Computed values

Task: estimate the r²SCAN+U result for Mg4Mn5(AsO4)6 (I-4, No. 82) (element: Mg).
Answer: energy above rivals once emptied of Mg 128 meV per atom